Simulation summary

## LiBa4Bi3O12 in Im-3m, -2% uniaxial strain along [111]
r²SCAN results
strain energy per atom: 3.251 meV atom⁻¹
σ (uniaxial, tension positive): -3.242 GPa

## Sc2TiNbGe2 in P-4m2, under biaxial strain of +3% in the (001) plane
PET-OMAD-S (machine-learned potential) results
strain energy per atom: 18.54 meV atom⁻¹
half-trace of the in-plane stress tensor (compression negative): 5.218 GPa